Within DFT-r2SCAN, the (110) surface plane of lithium copper titanium oxide (LiCu3Ti2O6) in C2/m is found to have a surface energy per unit area of 0.8 J/m^2.
Within DFT-r2SCAN, the (100) surface of SnGeP4 in Pbam is found to have a surface energy per unit area of 0.0 J/m^2.
Within DFT-r2SCAN, the (311) surface of ScAuSi in F-43m (remark: may be polar) is found to have a surface energy per unit area of 1.6 J/m^2.
the LiSr2HgSnBi (10-12) surface in P3m1 was studied in DFT-r2SCAN, where its surface energy per unit area equals 0.6 J/m^2.
Within DFT-r2SCAN, the (110) surface of Ti12Fe12N5 in F-43m is found to have a surface energy per unit area of 2.5 J/m^2.
the neodymium orthoferrite (10-14) surface in R-3c was studied in r2SCAN+U, where its surface energy per unit area equals 1.2 J/m^2.
The (0001) surface of Li6Tc3N6HF2 in P63/mmc (another cut) was studied in DFT-r2SCAN (remark: may be polar), where its surface energy per unit area equals 2.7 J/m^2.
the AlGeSe (0001) surface in P6_3mc was studied in r2SCAN+rVV10, where its surface energy per unit area equals 0.1 J/m^2.
The (041) surface plane of titanium oxide (Ti4O) in Cmce was studied in DFT-PBEsol, where its surface energy per unit area equals 2.1 J/m^2.
the V4BS8 (111) surface in F-43m was studied in DFT-r2SCAN, where its surface energy per unit area equals 0.5 J/m^2.
Within DFT-r2SCAN, the (20-21) surface plane of manganese boride (Mn2B5) in P6_3/mmc (no spin) is found to have a surface energy per unit area of 3.3 J/m^2.
Within DFT-r2SCAN, the (301) surface of MnCoAl2 in I4/mmm is found to have a surface energy per unit area of 2.0 J/m^2.